Calculated properties

Calculations on Ag$_\text{i}$ in alpha-alumina (space group R$\bar{3}$c) (net spin 1 μB at charge 0 and 0 μB at charge -1, in a metastable form at charge 0) with HISS (remark: one charge is never the lowest (negative U); this method missed its lab check) yield a (−1/0) defect level above the top of the valence band of 6.99 eV and a (−1/0) defect level below the bottom of the conduction band of 2.45 eV. Calculations on the reaction H2O → OH* + H* (dissociative adsorption) on bare Au(111) (1.16 nm² cell) with RPBE//r2SCAN+rVV10 (remark: r2SCAN+rVV10 missed its lab check on barriers) yield a forward reaction barrier from the adsorbed state of 2.15 eV, a transition-state energy relative to the separated reactants of 2.25 eV, a reverse reaction barrier of 0.19 eV and an overall activation energy, largest rise from any state to a later one of 2.25 eV. With r2SCAN+rVV10, we obtain for the reaction La-O-H* + Sn(NMe2)4 → La-O-Sn(NMe2)3* + HNMe2 (next cycle's ligand exchange; following O-H* + LaCp3 → O-La(C5H5)2* + CpH and then O-La(C5H5)2* + H2O → O-La(C5H5)(OH)* + CpH and then O-La(C5H5)(OH)* + H2O → O-La(OH)2* + CpH; the grafted La is bonded to two O and two OH of the surface) on α-cristobalite SiO$_{2}$(101) with a single-silanol density of 4.9 nm⁻² (1.63 nm² cell) (remark: the reference surface relaxed to a lower form; the starting fragment isn't quite the equation's) a theoretical thin-slab band gap including surface states before the reaction of 5.66 eV, a theoretical gap between the highest occupied and lowest unoccupied levels of the thin slab at the transition state (surface states included) of 3.52 eV and a theoretical thin-slab E$_{g}$ including surface states after reaction and desorption of any gaseous byproduct of 3.39 eV. With ωB97X-D3(BJ), we obtain for the transition state of the gas-phase oxidative addition Mo(EtCp)2 + H2O → MoH(EtCp)2(OH) (singlet path) a magnitude of the imaginary wavenumber of 1329 cm^-1 and a sum of Hirshfeld atomic charges Σq over the fragment from reactant 1 of 0.16 e. With HISS + transition-state theory with r2SCAN prefactors, we obtain for hydrogen interstitial (H_i) in amorphous In-Zn oxide with In:Zn = 1:2 (156-atom sample no. 3) (remark: a learned potential made the glass; the activation energy is too high, to judge by measurements) a diffusion activation energy of the defect (charge state +1, 100–400 °C) of 1.29 eV and a log₁₀(D₀ / cm² s⁻¹) for charge state +1, 100–400 °C of -0.6. Calculations on an As dangling bond (backed by two Ga and one In) with S in place of the As near the interface of Al2O3 on In0.5Ga0.5As(110) (0.6 Å into the In0.5Ga0.5As from interface 1, the upper (110) face of In0.5Ga0.5As against Al2O3) with TASK (remark: one site in one model; shallow levels aren't counted) yield a q (E$_{VBM}$ ≤ E$_{F}$ ≤ E$_{CBM}$, In$_{0.5}$Ga$_{0.5}$As) of 0.00 e. Calculations on the recoil ejection of H from the surface of germanium (100) (clean p(2×2) asymmetric-dimer starting surface, HCl uptake 1.6 nm⁻²) (kick along the outward normal to the H atom, which has 1 H-Ge bond to the surface and lies 0.51 Å below the highest atom, 1.28 nm² cell at 0 K) with r2SCAN molecular dynamics (remark: this method missed its lab check on differences between elements' cohesive energies) yield a recoil ejection threshold of 3.21 eV and a threshold recoil energy as a multiple of the removal energy without relaxation of 1.02. Calculations on atomic I adsorbed on Si-terminated C54-TiSi2(111) precovered with 3.7 N(CH3)2 per nm² (1.36 nm² cell) with rev-vdW-DF2 yield a nearest surface Si distance from adsorbate I of 2.91 Å and a nearest surface Ti distance from adsorbate I of 3.01 Å. Calculations on a shorted capacitor of polar (Pca21) HfO2 (001) between Mo(110) electrodes (8 cation planes thick, bcc Mo strained to fit the film, abrupt single-domain model, polarization counted from cubic fluorite, polarized from bottom to top, with one O moved from the film's outermost layer into the electrode at the top interface, one per 79 Å², neutral cell) with LDA on r2SCAN+rVV10 geometries (remark: the same calculation in r2SCAN+rVV10 missed its lab check) yield an energy with that O displaced into the electrode, relative to leaving it in place of 2.20 eV. Calculations on Pt$_\text{Ca}$ in fluorite calcium fluoride with r2SCAN (remark: this charge state isn't settled) yield a nearest-neighbor Pt-Ca distance (charge state -4) of 2.73 Å and a Pt displacement from the ideal lattice site, charge state -4 of 1.32 Å. Calculations on Si$_\text{Al}$-Ti$_\text{Al}$ in wurtzite aluminum nitride (space group P6$_{3}$mc) (charge +1, spin 1/2, about C1 symmetry, nucleus: Al with 4 N at 1.86 to 1.95 Å, 3.15 Å from the atom with the most spin) with r2SCAN on HSE06 geometries (remark: the isotropic part lacks core polarization) yield an a$_{iso}$(²⁷Al) of 9.62 MHz and an axial part b of the aluminum-27 hyperfine interaction (A∥ = A$_{iso}$ + 2b) of 0.96 MHz. With LDA, we obtain for polar orthorhombic (space group No. 29) HfO$_{2}$ with Mg on 3.12% of cation sites, compensating V_O on 1.56% and uncompensated V_O on 1.56% of O sites (stress-free, one quasi-random Hf31MgO62 cell, single domain, axis 1 the long one and 3 along the polarization as counted from fluorite) (remark: not checked against measurements) a stiffness matrix element C11 of 405 GPa, a stiffness matrix element C22 of 395 GPa, a stiffness matrix element C33 of 389 GPa, a stiffness matrix element C23 of 136 GPa, a stiffness matrix element C13 of 132 GPa and a stiffness matrix element C12 of 164 GPa. With r2SCAN-D4/SMD//B3LYP-D4, we obtain for HF-mediated scission, with H$_{3}$O⁺ present, of the Ge-Ge σ bond in Ge(GeH$_{3}$)$_{2}$(OH)-GeH$_{3}$ in water (cluster model of germanium) (3 further explicit waters, etchant at 1 mol/L, its parts already together, an alternative to the lowest path found, direct path with no adduct) (remark: this method missed its lab check; ωB97M-V's barriers for Ge and SiGe are far above those from measured etch rates) a free energy of activation ΔG$_{act}$ (25 °C, max. rise from reactants or any prior minimum) of 151.8 kJ/mol. Calculations on one impact of a neutral 5 eV H atom on clean m-HfO$_{2}$($\bar{1}$11) (incident along the normal, on a line that passes 0.80 Å from O 1.2 Å below the top and 1.59 Å from Hf 1.2 Å below the top, slab at 0 K, depths below the host's highest atom, negative above it) with r2SCAN molecular dynamics (remark: one trajectory, not a mean) yield a nearest-neighbor distance of the projectile at t = 14.6 fs of 1.35 Å, a nearest-neighbor distance of the projectile at t = 17.1 fs of 1.46 Å, a nearest-neighbor distance of the projectile at t = 31.1 fs of 1.40 Å, a nearest-neighbor distance of the projectile at t = 46.7 fs of 0.91 Å, a nearest-neighbor distance of the projectile at t = 87.5 fs of 1.46 Å and a nearest-neighbor distance of the projectile at t = 152.1 fs of 2.08 Å. With r2SCAN+rVV10 with HSE06 band edges, we obtain for Bi$_\text{In}$ in ordered In$_{0.75}$Al$_{0.25}$As (space group P$\bar{4}$3m) (an ordered alloy) (remark: spin-orbit coupling matters here, and is left out; a charge may not be stable) a (+1/+2) defect level above the top of the valence band of 0.20 eV and a (+1/+2) defect level below the bottom of the conduction band of 0.84 eV. With HSE06, we obtain for Ni on Ba's site in rhombohedral BaTiO3 (space group R3m) (with the pure elements as reservoirs) (remark: a hybrid suits this metal reservoir poorly; not checked against measurements) a defect formation energy at mid-gap of 5.37 eV, a defect charge state q (E$_{F}$ at midgap) of 0.00 e, an E$_{f}$(q = +2, E$_{F}$ = E$_{VBM}$) of 3.54 eV, an E$_{f}$(q = +1, E$_{F}$ = E$_{VBM}$) of 3.96 eV, an E$_{f}$(q = 0, E$_{F}$ = E$_{VBM}$) of 5.37 eV and an E$_{f}$(q = -1, E$_{F}$ = E$_{VBM}$) of 8.61 eV. With rev-vdW-DF2, we obtain for SiH2Br2 adsorbed on Sc/Si-terminated ScSi(010) (axes c < a < b) (remark: this method missed its lab check on binding energies; an adsorbate has partly split; some starts fell apart, so it may be short-lived) a harmonic ΔG$_{ads}$ at 200 °C, 10 Pa of -1.97 eV, a harmonic ΔG$_{ads}$ at 300 °C, 10 Pa of -1.73 eV and a harmonic ΔG$_{ads}$ at 400 °C, 10 Pa of -1.49 eV. Calculations on a surface W atom (bonded to 10 W, and to N of the adsorbate; 0.2 Å above the adsorbate-free surface's top heavy atom; one of 3 alike) beside intact adsorbed Hf(NEtMe)4 on bare W(110) (coverage 0.67 per nm²) with RPBE ΔSCF on r2SCAN+rVV10 geometries (remark: its lab check passed, but had no case like this) yield a BE(W 4f7/2) relative to the Fermi edge with single-line experimental calibration of 31.29 eV and a W 4f7/2 core-level shift with respect to the substrate line of -0.10 eV. Calculations on oxygen vacancy with 2 incorporated hydrogen atoms near the interface of amorphous Al$_{2}$O$_{3}$ on amorphous SiO$_{2}$ (5.2 Å into the amorphous Al2O3 from interface 1) with r2SCAN (remark: one site in one model; includes a wider rearrangement of the stack; the same calculation in HSE06 missed its lab check) yield a (+2/0) charge transition level above the VBM of amorphous Al$_{2}$O$_{3}$ of 3.34 eV. With harmonic transition-state theory on r2SCAN+rVV10//rev-vdW-DF2, we obtain for the reaction Ir(CH2CHCHCH2)(Cp)* → Ir(CH2CHCHCH2)* + (Cp)* on Ir(111) precovered with 5.6 NH per nm² (1.61 nm² cell) (remark: the same calculation in rev-vdW-DF2 missed its lab check on clean surfaces' barriers; the layer has a lower arrangement that the search missed; counts from the reactant's rearranged layer; the top may be too high, as its layer is in a higher form than the reactant's; the search may have missed a lower arrangement of the layer; DFT didn't follow the whole path; may be too fast, as any rise to the separated fragments isn't counted) a log10 of the probability of reaction per impinging gas molecule at 300 °C, provided the layer does not block it of -16.5. Calculations on (La, Ga) co-substituted perovskite BaTiO$_{3}$ (2 La on Ba sites and 2 Ga on Ti sites per 8 formula units) (one quasi-random cell, stress-free, space group Cm, pseudocubic axes a ≤ b ≤ c) with LDA (remark: the same calculation in PBEsol on the r2SCAN+rVV10 structure missed its lab check) yield a clamped-ion permittivity ε$_{∞}$,a of 6.07, a bb component of the electronic dielectric tensor of 5.99 and a high-frequency dielectric constant along c of 5.99. With DD-r2SCAN, we obtain for silicon-site vanadium complexed with hydrogen in an interstitial position in 4H-silicon carbide (space group P6$_{3}$mc) (in its lowest form at each charge) (remark: not checked against measurements) a lowest diagonal component of the elastic dipole tensor in its principal axes, for charge state +2 and a Fermi level at the valence band edge (positive if it swells the crystal) of 2.7 eV, an intermediate principal component of the defect elastic dipole in charge state +2, Fermi energy at the valence-band maximum, positive for a defect that expands the host of 13.2 eV and a largest eigenvalue of the defect force-dipole tensor at charge +2, with the Fermi level at the valence band edge (positive when the defect expands the lattice) of 13.2 eV. With HISS, we obtain for Tc$_\text{Ti}$ in rutile titanium dioxide (net spin 3 μB at charge -2 and 4 μB at charge -3) (remark: a lower electronic state was found; the carrier changes its orbital on the way; depends on the cell's size; the host also self-traps holes; from an extrapolated curve; such barriers missed their lab check, and real ones can be far lower) a hole capture barrier E$_{b}$ (classical, CCD, initial charge state q = -3) of 1.09 eV. Calculations on Ti on Hf's site in HfSiO4 (space group I41/amd) (charge -1, spin 1/2, about D2d symmetry, nucleus: Si with 4 O at 1.61 to 1.63 Å, 3.6 Å from the atom with the most spin, mean of 4 alike) with HSE06 (remark: the isotropic part lacks core polarization) yield a smallest-magnitude principal value of the ²⁹Si hyperfine tensor of 0.54 MHz, a ²⁹Si hyperfine parameter A$_{2}$ (principal values ordered by magnitude) of 0.72 MHz and a silicon-29 hyperfine interaction along the principal axis of strongest coupling of 1.41 MHz. With r2SCAN, we obtain for Sb on Si's site next to interstitial F in diamond cubic Si (space group Fd-3m) (net spin 0 μB at charge +2 and 1 μB at charge +1) (remark: one charge is never the lowest (negative U); the pair isn't bound at some charges; such barriers missed their lab check, and real ones can be far lower) a hole capture barrier E$_{b}$ (classical, CCD, initial charge state q = +1) of 0.10 eV. Calculations on an extra Ge atom in amorphous La2O3 (Fermi level at mid-gap) with DD-PBE0 on r2SCAN geometries (remark: not checked against measurements; a learned potential made the glass; this method may prefer other sites) yield a charge state with the lowest formation energy of 2 e. Calculations on a Cl atom (bonded to 2 In of the surface) of reacted TiCl4 (split into Cl3Ti (on In and O) and Cl (on In)) on clean (111) facet of bixbyite-structured In$_{2}$O$_{3}$ (coverage 0.56 per nm²) with r2SCAN ΔSCF on r2SCAN+rVV10 geometries (remark: not checked against measurements; other products may be lower) yield a ΔBE(Cl 2p3/2) vs. Cl bonded to Ti in TiCl$_{4}$(g) of -2.49 eV, an initial-state component of the Cl 2p3/2 binding energy shift with respect to Cl bound to Ti in gaseous TiCl$_{4}$ of -1.16 eV and a final-state effect on the Cl 2p3/2 core-electron binding energy shift from Cl bonded to Ti in gaseous TiCl$_{4}$ of -1.33 eV. Calculations on a Zn atom (bonded to 5 O at 1.91 to 2.37 Å) in amorphous InGaZnO_x (In/Ga/Zn molar ratio 4/1/1) (defect-free, quenched sample 5) with HSE06 on r2SCAN geometries (remark: such values missed their lab check; a learned potential made the glass) yield a ⁶⁷Zn quadrupolar coupling constant C_Q of -22.6 MHz. Calculations on N$_\text{O}$-N$_\text{O}$ in α-quartz germanium dioxide (space group P3$_{1}$21) (charge -1, spin 1/2, about C1 symmetry, nucleus: Ge with 1 N at 1.75 Å and 3 O at 1.77 to 1.79 Å, 4.39 Å from the atom with the most spin) with DD-PBE0 on HSE06 geometries (remark: this charge is never the stable one; the isotropic part lacks core polarization) yield an a$_{iso}$(⁷³Ge) of -10.2 MHz and a ⁷³Ge anisotropic hf coupling A$_{aniso}$ (A∥ = A$_{iso}$ + 2A_aniso) of -0.70 MHz. Calculations on [Pb(NH$_{3}$)$_{2}$(H$_{2}$O)$_{3}$]2+ = [Pb(NH$_{3}$)$_{2}$(OH)(H$_{2}$O)$_{2}$]+ + H+ (aqueous) with ωB97M-V/SMD//B3LYP-D4 with 12 explicit outer waters (remark: this method missed its lab check; the method's mean absolute error on like measurements is 1.6 log units) yield an acid ionization constant (pK_a) at 25 °C of 7.9 and a standard-state reaction Gibbs free energy (25 °C) of 44.9 kJ/mol. Calculations on an unsupported nanowire of diameter 0.8 nm with its axis along [100], made of ditungsten nitride (W$_{2}$N) (space group I4$_{1}$/amd) (18 atoms per repeat, as W12N6) with r2SCAN (remark: partly reconstructed from the ideal cut) yield a density of states at the Fermi level of 0.696 states/(eV atom). Calculations on H transfer from adsorbed CH$_{3}$CH(CH$_{3}$)OH to the surface, leaving adsorbed CH$_{3}$CH(CH$_{3}$)O, on Rh(111) already bearing 1.9 MeCp ligands per square nanometer (1.57 nm² cell) with r2SCAN+rVV10//rev-vdW-DF2 (remark: the same calculation in rev-vdW-DF2 missed its lab check on clean surfaces' barriers; any barrier to entering the layer is left out; the slab's lower magnetic state isn't used) yield an E$_{a}$,app (from the gas-phase reactant) of -0.22 eV.